DFT results

## hydroxylated monoclinic HfO2(-111) surface (2.3 terminal OH/nm², 2.3 bridging OH/nm²), O atom (in H3OSi; bonded to H and Si, and to Hf of the surface) of the adsorbed product of the step O-SiH2(NHtBu)* + H2O → O-SiH2(OH)* + tBuNH2 (earlier: SiH2(NHtBu)2 binds at O-H and loses NHtBu as tBuNH2), coverage 0.76 × 10¹⁴ cm⁻²
PBEsol ΔSCF on r²SCAN+rVV10 geometries results
remark: its lab check passed, but had no case like this; the product may have lower forms
core-level O 1s binding energy (from the vacuum level of the adsorbate-free surface, calibrated to one measured line): 537.90 eV
core-level O 1s binding-energy shift (relative to the substrate's own line): 2.55 eV